Relaxed structures from a DFT study of Re on Si's site at the perfect 60° dislocation in Si (Fd-3m)

They can include metastable forms and reference structures, such as a clean host or a free molecule. Learned potentials proposed many of the starting structures, and made any amorphous part.

The defect in the dipole's cell (ReSi575, charge +1, net moment 0.9 μB), relaxed in r2SCAN:
576
Lattice="18.2425 -18.9558 -1.0481 21.6862 18.9558 0.6063 0 0 15.3992" pbc="T T T"
Si 23.951 -0.36 -0.196
Si 17.63 -2.76 -0.064
Si 26.157 0.477 -0.129
Si 19.816 -16.203 0.006
Si 22.103 -15.402 0.019
Si 20.062 -6.71 0.047
Si 22.276 -5.906 0.047
Si 15.478 -3.596 0.002
Si 22.13 -3.534 -0.035
Si 24.349 -2.714 -0.015
Si 15.468 -15.433 0.058
Si 15.636 -13.081 0.128
Si 22.274 -13.033 0.068
Si 24.548 -12.267 0.109
Si 17.843 -12.249 0.083
Si 17.896 -9.887 0.102
Si 24.598 -9.87 0.107
Si 20.108 -9.077 0.078
Si 13.501 -6.833 0.14
Si 26.85 -6.636 0.121
Si 15.644 -5.95 0.081
Si 29.1 -3.271 0.148
Si 11.297 -3.179 0.138
Si 13.542 -9.152 0.168
Si 26.853 -9.066 0.166
Si 29.096 -5.734 0.19
Si 11.343 -9.886 0.335
Si 10.891 -0.93 0.327
Si 31.53 -2.605 0.373
Si 32.156 -0.271 0.449
Si 9.129 -6.149 0.472
Si 38.781 -0.425 0.513
Si 34.455 0.408 0.523
Si 6.915 -6.797 0.592
Si 9.143 -3.862 0.585
Si 34.932 2.735 0.719
Si 4.991 -2.749 0.751
Si 30.801 3.849 0.869
Si 33.032 6.764 0.874
Si 5.431 -0.412 0.966
Si 7.706 0.31 1.035
Si 1.134 0.409 0.971
Si 30.815 6.13 1.006
Si 8.397 2.62 1.131
Si 28.605 9.85 1.12
Si 28.684 3.057 1.262
Si 10.84 3.291 1.34
Si 10.841 5.746 1.295
Si 26.481 6.724 1.257
Si 13.086 9.064 1.316
Si 26.423 9.067 1.264
Si 24.306 13.058 1.339
Si 29.167 0.653 1.392
Si 17.676 5.912 1.431
Si 24.302 5.932 1.382
Si 13.093 6.637 1.359
Si 19.888 6.708 1.424
Si 19.836 9.072 1.397
Si 15.342 9.866 1.375
Si 22.049 9.873 1.367
Si 22.097 12.234 1.391
Si 15.387 12.263 1.375
Si 17.662 13.024 1.413
Si 24.459 15.412 1.416
Si 15.621 2.726 1.494
Si 22.288 2.739 1.546
Si 17.83 3.546 1.512
Si 24.425 3.586 1.505
Si 17.824 15.393 1.465
Si 20.111 16.187 1.474
Si 13.976 -0.456 1.671
Si 20.57 -0.411 1.714
Si 16.117 0.389 1.66
Si 22.761 0.405 1.713
Si 18.749 -15.403 1.941
Si 18.762 -3.564 1.876
Si 25.545 -3.51 1.948
Si 14.377 -2.807 1.92
Si 20.95 -2.759 1.867
Si 27.182 -0.35 1.907
Si 16.51 -16.24 1.963
Si 18.929 -13.042 1.998
Si 21.167 -12.239 1.993
Si 21.221 -9.87 2.003
Si 16.801 -9.096 2.032
Si 23.458 -9.081 2.021
Si 16.744 -6.741 2.006
Si 23.422 -6.702 1.985
Si 18.929 -5.925 1.963
Si 25.655 -5.891 2.025
Si 12.363 -3.908 2.043
Si 27.792 -2.654 2.042
Si 14.584 -12.26 2.063
Si 14.617 -9.923 2.09
Si 27.975 -9.916 2.111
Si 30.229 -6.611 2.138
Si 12.436 -6.19 2.116
Si 32.519 -5.874 2.25
Si 10.237 -9.169 2.296
Si 32.641 -3.486 2.29
Si 10.23 -6.868 2.36
Si 34.984 -2.759 2.353
Si 35.478 -0.426 2.438
Si 31.275 0.686 2.412
Si 5.867 -5.971 2.538
Si 8.125 -2.953 2.543
Si 37.752 0.379 2.454
Si 5.939 -3.643 2.644
Si 33.961 3.619 2.668
Si 10.844 -0.896 2.773
Si 31.754 2.952 2.755
Si 34.067 5.946 2.773
Si 2.182 -0.4 2.896
Si 4.471 0.405 2.933
Si 8.564 -0.67 2.956
Si 4.95 2.742 2.991
Si 29.716 6.822 2.966
Si 29.696 9.124 3.026
Si 7.297 3.466 3.057
Si 7.42 5.859 3.091
Si 27.575 5.961 3.177
Si 9.709 6.602 3.196
Si 11.963 9.909 3.222
Si 25.326 9.895 3.184
Si 25.354 12.231 3.238
Si 12.147 2.625 3.32
Si 27.647 3.609 3.3
Si 14.284 5.878 3.305
Si 16.519 6.693 3.342
Si 23.196 6.726 3.306
Si 16.48 9.074 3.308
Si 23.14 9.078 3.284
Si 18.719 9.86 3.321
Si 18.771 12.229 3.334
Si 21.012 13.027 3.326
Si 25.534 2.759 3.423
Si 14.394 3.495 3.382
Si 21.163 3.555 3.448
Si 21.01 5.914 3.353
Si 21.187 15.389 3.388
Si 23.431 16.217 3.366
Si 12.69 0.307 3.499
Si 18.983 2.747 3.463
Si 17.232 -0.421 3.623
Si 19.402 0.401 3.613
Si 23.891 -0.412 3.7
Si 15.489 -3.6 3.846
Si 22.106 -3.562 3.817
Si 17.639 -2.765 3.791
Si 24.322 -2.754 3.842
Si 26.044 0.457 3.769
Si 19.818 -16.202 3.856
Si 15.466 -15.434 3.899
Si 22.1 -15.397 3.867
Si 22.271 -13.03 3.917
Si 17.844 -12.254 3.932
Si 20.103 -9.087 3.927
Si 20.051 -6.722 3.895
Si 15.645 -5.955 3.936
Si 22.263 -5.928 3.897
Si 11.22 -2.997 3.85
Si 15.635 -13.08 3.97
Si 24.545 -12.267 3.957
Si 17.892 -9.893 3.951
Si 24.593 -9.874 3.956
Si 13.548 -9.182 4.047
Si 26.85 -9.077 4.018
Si 13.515 -6.871 4.043
Si 26.841 -6.653 3.975
Si 29.097 -5.774 4.047
Si 29.091 -3.332 4.011
Si 11.341 -9.906 4.19
Si 31.52 -2.658 4.215
Si 9.138 -6.098 4.31
Si 32.133 -0.339 4.31
Si 6.923 -6.759 4.436
Si 9.136 -3.8 4.409
Si 38.793 -0.432 4.369
Si 34.443 0.398 4.366
Si 5.013 -2.75 4.615
Si 34.925 2.732 4.563
Si 33.02 6.743 4.729
Si 1.123 0.412 4.816
Si 30.796 3.784 4.755
Si 5.526 -0.424 4.857
Si 30.806 6.08 4.853
Si 7.872 0.29 4.973
Si 8.429 2.626 4.992
Si 28.601 9.89 4.968
Si 10.846 5.75 5.15
Si 26.44 6.813 5.067
Si 26.405 9.133 5.089
Si 10.855 3.299 5.199
Si 24.298 5.935 5.225
Si 13.098 6.638 5.211
Si 13.088 9.064 5.167
Si 19.835 9.074 5.247
Si 15.345 9.862 5.227
Si 22.049 9.877 5.217
Si 22.097 12.238 5.242
Si 15.392 12.254 5.229
Si 24.312 13.051 5.187
Si 15.606 2.726 5.342
Si 28.72 2.937 5.277
Si 24.443 3.582 5.331
Si 17.672 5.911 5.281
Si 19.887 6.708 5.274
Si 17.665 13.016 5.265
Si 17.833 15.382 5.318
Si 24.473 15.409 5.273
Si 20.115 16.181 5.325
Si 22.294 2.745 5.379
Si 17.819 3.542 5.366
Si 13.847 -0.5 5.492
Si 16.016 0.379 5.492
Si 20.535 -0.417 5.564
Si 22.695 0.402 5.56
Si 18.759 -3.572 5.731
Si 20.943 -2.764 5.72
Si 27.242 -0.339 5.719
Si 16.512 -16.238 5.808
Si 18.752 -15.407 5.791
Si 18.928 -13.045 5.85
Si 21.167 -12.243 5.846
Si 23.416 -6.708 5.838
Si 18.932 -5.931 5.816
Si 12.292 -3.736 5.805
Si 25.537 -3.516 5.803
Si 14.38 -2.808 5.757
Si 14.599 -12.275 5.917
Si 14.633 -9.949 5.95
Si 21.218 -9.874 5.855
Si 16.805 -9.096 5.883
Si 23.456 -9.087 5.873
Si 16.748 -6.741 5.858
Si 12.39 -6.061 5.931
Si 25.651 -5.897 5.88
Si 27.787 -2.655 5.879
Si 27.975 -9.918 5.963
Si 30.232 -6.622 5.998
Si 10.243 -9.143 6.135
Si 32.521 -5.88 6.103
Si 32.644 -3.494 6.147
Si 10.224 -6.841 6.199
Si 34.988 -2.765 6.202
Si 35.479 -0.431 6.287
Si 37.756 0.379 6.303
Si 31.378 0.644 6.278
Si 5.883 -5.957 6.396
Si 8.188 -2.949 6.417
Si 29.096 0.866 6.409
Si 5.983 -3.628 6.508
Si 34 3.624 6.529
Si 31.813 2.935 6.618
Si 34.079 5.95 6.623
Si 2.152 -0.4 6.734
Si 4.425 0.413 6.747
Si 4.944 2.745 6.835
Si 29.709 6.852 6.794
Si 8.768 -0.723 6.913
Si 7.294 3.478 6.899
Si 7.416 5.865 6.938
Si 29.703 9.151 6.861
Si 27.505 6.163 7.009
Si 9.707 6.604 7.047
Si 25.328 9.903 7.044
Si 27.566 3.881 7.057
Si 23.142 9.082 7.133
Si 11.965 9.902 7.077
Si 25.365 12.24 7.093
Si 12.15 2.596 7.181
Si 14.391 3.486 7.239
Si 14.283 5.872 7.158
Si 21.012 5.915 7.203
Si 16.518 6.69 7.196
Si 23.198 6.729 7.153
Si 16.479 9.072 7.162
Si 18.718 9.859 7.174
Si 18.768 12.229 7.19
Si 21.009 13.025 7.179
Si 21.178 15.387 7.243
Si 23.417 16.214 7.211
Si 18.989 2.748 7.309
Si 25.555 2.785 7.253
Si 21.174 3.555 7.291
Si 17.213 -0.418 7.447
Si 12.758 0.283 7.423
Si 23.817 -0.406 7.52
Si 19.388 0.4 7.457
Si 25.955 0.437 7.527
Si 17.628 -2.759 7.637
Si 19.814 -16.207 7.712
Si 22.101 -15.406 7.722
Si 20.05 -6.722 7.748
Si 22.262 -5.926 7.749
Si 15.477 -3.595 7.702
Si 22.105 -3.56 7.667
Si 24.314 -2.742 7.69
Si 15.488 -15.437 7.756
Si 15.642 -13.084 7.828
Si 22.272 -13.036 7.771
Si 17.846 -12.253 7.783
Si 24.546 -12.272 7.811
Si 17.893 -9.892 7.802
Si 24.594 -9.876 7.809
Si 20.103 -9.086 7.779
Si 13.503 -6.83 7.839
Si 26.843 -6.65 7.827
Si 15.645 -5.948 7.781
Si 11.3 -3.173 7.837
Si 13.546 -9.147 7.867
Si 26.85 -9.076 7.87
Si 29.097 -5.762 7.896
Si 29.093 -3.311 7.857
Si 11.346 -9.877 8.032
Si 10.893 -0.925 8.025
Si 31.533 -2.643 8.066
Si 9.131 -6.139 8.172
Si 38.769 -0.425 8.243
Si 32.213 -0.336 8.202
Si 34.489 0.39 8.241
Si 6.916 -6.78 8.292
Si 9.146 -3.854 8.284
Si 34.96 2.724 8.414
Si 4.991 -2.749 8.452
Si 30.797 3.853 8.562
Si 33.033 6.774 8.566
Si 5.429 -0.413 8.666
Si 7.705 0.31 8.735
Si 1.127 0.405 8.686
Si 30.818 6.135 8.677
Si 8.396 2.62 8.832
Si 28.598 9.872 8.82
Si 29.038 0.928 8.855
Si 28.635 3.182 8.958
Si 10.84 3.291 9.041
Si 10.84 5.745 8.997
Si 26.423 6.84 8.968
Si 13.088 9.06 9.021
Si 26.394 9.15 8.971
Si 24.307 13.053 9.036
Si 17.678 5.914 9.132
Si 24.291 5.936 9.078
Si 13.095 6.635 9.062
Si 19.891 6.709 9.125
Si 19.838 9.073 9.097
Si 15.343 9.865 9.081
Si 22.051 9.873 9.068
Si 22.098 12.234 9.092
Si 15.388 12.261 9.09
Si 17.663 13.023 9.121
Si 24.46 15.408 9.115
Si 15.622 2.727 9.196
Si 22.3 2.748 9.23
Si 17.831 3.548 9.215
Si 24.448 3.584 9.166
Si 17.824 15.392 9.182
Si 20.11 16.186 9.183
Si 13.978 -0.453 9.375
Si 20.536 -0.411 9.426
Si 16.118 0.391 9.367
Si 22.711 0.408 9.431
Si 27.18 -0.288 9.465
Si 18.745 -15.405 9.647
Si 18.758 -3.565 9.578
Si 25.547 -3.492 9.648
Si 14.379 -2.803 9.622
Si 20.943 -2.758 9.57
Si 16.503 -16.242 9.676
Si 18.926 -13.043 9.701
Si 21.166 -12.239 9.696
Si 21.221 -9.87 9.705
Si 16.801 -9.096 9.732
Si 23.459 -9.078 9.723
Si 16.742 -6.742 9.708
Si 23.423 -6.697 9.686
Si 18.927 -5.926 9.665
Si 25.657 -5.879 9.727
Si 12.365 -3.903 9.743
Si 27.788 -2.602 9.714
Si 14.584 -12.26 9.758
Si 14.617 -9.924 9.789
Si 27.974 -9.918 9.815
Si 30.228 -6.615 9.849
Si 12.44 -6.184 9.816
Si 10.244 -9.156 9.993
Si 32.513 -5.866 9.962
Si 32.619 -3.472 10.018
Si 31.137 0.707 10.012
Si 10.235 -6.858 10.059
Si 34.966 -2.753 10.065
Si 5.868 -5.967 10.243
Si 8.127 -2.951 10.244
Si 35.417 -0.414 10.204
Si 37.714 0.381 10.185
Si 5.94 -3.641 10.346
Si 33.984 3.613 10.348
Si 31.789 2.931 10.4
Si 10.845 -0.894 10.472
Si 34.068 5.943 10.458
Si 2.185 -0.405 10.603
Si 4.473 0.403 10.636
Si 29.724 6.845 10.641
Si 8.566 -0.669 10.656
Si 4.949 2.741 10.695
Si 29.704 9.143 10.716
Si 7.296 3.465 10.759
Si 7.419 5.857 10.793
Si 27.599 3.808 10.935
Si 27.541 6.113 10.869
Si 9.708 6.601 10.898
Si 11.963 9.906 10.926
Si 25.316 9.92 10.91
Si 12.148 2.626 11.021
Si 14.286 5.877 11.007
Si 16.521 6.692 11.045
Si 23.197 6.723 11.011
Si 16.482 9.072 11.013
Si 23.14 9.077 10.988
Si 18.722 9.858 11.024
Si 18.773 12.228 11.04
Si 25.35 12.249 10.952
Si 21.015 13.025 11.029
Si 25.554 2.79 11.094
Si 14.396 3.495 11.085
Si 21.178 3.558 11.141
Si 21.01 5.916 11.057
Si 21.188 15.386 11.094
Si 23.434 16.211 11.07
Si 12.69 0.307 11.202
Si 18.994 2.748 11.162
Si 17.233 -0.42 11.335
Si 19.402 0.402 11.332
Si 23.929 -0.379 11.371
Si 26.097 0.487 11.393
Si 15.49 -3.599 11.548
Si 22.118 -3.545 11.515
Si 17.639 -2.764 11.494
Si 24.333 -2.724 11.54
Si 19.816 -16.201 11.559
Si 15.444 -15.437 11.605
Si 22.098 -15.396 11.569
Si 22.271 -13.028 11.619
Si 17.837 -12.254 11.633
Si 20.104 -9.082 11.628
Si 20.057 -6.715 11.595
Si 15.645 -5.955 11.637
Si 22.27 -5.914 11.597
Si 11.221 -2.995 11.551
Si 15.625 -13.081 11.671
Si 24.544 -12.263 11.658
Si 17.892 -9.891 11.651
Si 24.595 -9.869 11.657
Si 13.547 -9.183 11.745
Si 26.849 -9.069 11.718
Si 13.515 -6.872 11.743
Si 26.842 -6.642 11.675
Si 29.087 -5.753 11.742
Si 29.075 -3.303 11.701
Si 11.342 -9.909 11.884
Si 31.468 -2.6 11.919
Si 9.14 -6.097 12.011
Si 6.927 -6.761 12.138
Si 9.137 -3.799 12.11
Si 38.788 -0.43 12.076
Si 31.846 -0.223 12.08
Si 34.27 0.427 12.099
Si 5.016 -2.751 12.319
Si 34.895 2.731 12.271
Si 30.839 3.776 12.382
Si 33.025 6.737 12.416
Si 1.121 0.413 12.518
Si 30.813 6.073 12.512
Si 5.533 -0.425 12.557
Si 7.877 0.289 12.673
Si 8.431 2.626 12.693
Si 28.76 2.862 12.688
Si 28.607 9.886 12.669
Si 26.439 6.836 12.797
Si 26.406 9.152 12.816
Si 10.856 3.299 12.9
Si 10.847 5.75 12.85
Si 24.306 5.933 12.933
Si 13.098 6.639 12.912
Si 13.088 9.065 12.87
Si 19.837 9.07 12.95
Si 15.343 9.865 12.929
Si 22.051 9.874 12.92
Si 22.1 12.235 12.945
Si 15.389 12.26 12.934
Si 24.312 13.052 12.903
Si 15.611 2.725 13.042
Si 24.46 3.578 13.017
Si 17.674 5.908 12.983
Si 19.888 6.705 12.978
Si 17.663 13.019 12.966
Si 17.825 15.386 13.023
Si 24.476 15.409 12.981
Si 20.11 16.183 13.026
Si 22.308 2.754 13.077
Si 17.827 3.54 13.065
Si 13.845 -0.502 13.195
Si 16.014 0.377 13.198
Si 20.582 -0.407 13.27
Si 27.414 -0.138 13.336
Si 22.756 0.419 13.257
Si 18.768 -3.565 13.432
Si 20.954 -2.755 13.42
Si 16.497 -16.235 13.51
Si 18.743 -15.403 13.491
Si 18.927 -13.04 13.549
Si 21.168 -12.234 13.545
Si 23.437 -6.679 13.536
Si 18.936 -5.925 13.515
Si 12.29 -3.74 13.506
Si 25.582 -3.446 13.492
Si 14.378 -2.81 13.459
Si 14.587 -12.277 13.617
Si 14.631 -9.95 13.65
Si 21.226 -9.862 13.554
Si 16.803 -9.095 13.583
Si 23.466 -9.067 13.573
Si 16.752 -6.739 13.558
Si 12.389 -6.065 13.632
Si 25.674 -5.847 13.576
Si 27.826 -2.519 13.564
Si 27.975 -9.913 13.661
Si 30.226 -6.604 13.693
Si 10.246 -9.154 13.833
Si 32.512 -5.856 13.797
Si 32.619 -3.46 13.838
Si 10.223 -6.85 13.898
Si 34.97 -2.748 13.897
Si 35.426 -0.408 13.964
Si 37.725 0.385 13.992
Si 5.885 -5.964 14.099
Si 8.188 -2.952 14.118
Si 30.938 0.738 14.11
Si 5.984 -3.633 14.21
Si 33.959 3.618 14.23
Si 31.755 2.937 14.314
Si 34.065 5.942 14.322
Si 2.162 -0.398 14.428
Si 4.433 0.415 14.444
Si 4.948 2.747 14.534
Si 29.758 6.826 14.481
Si 8.767 -0.726 14.614
Re 28.647 1.48 14.579
Si 7.296 3.481 14.598
Si 7.418 5.868 14.637
Si 29.708 9.131 14.558
Si 27.585 6.071 14.662
Si 9.708 6.608 14.745
Si 27.561 3.756 14.754
Si 23.146 9.078 14.837
Si 11.963 9.914 14.774
Si 25.335 9.892 14.771
Si 25.368 12.233 14.809
Si 12.151 2.594 14.88
Si 14.392 3.485 14.937
Si 14.282 5.87 14.858
Si 21.015 5.912 14.907
Si 16.516 6.688 14.894
Si 23.202 6.724 14.858
Si 16.479 9.069 14.86
Si 18.717 9.857 14.873
Si 18.769 12.226 14.887
Si 21.009 13.024 14.877
Si 21.18 15.385 14.939
Si 23.418 16.218 14.911
Si 18.997 2.746 15.009
Si 25.514 2.795 14.99
Si 21.183 3.552 14.993
Si 17.227 -0.418 15.144
Si 12.753 0.28 15.123
Si 19.407 0.399 15.154
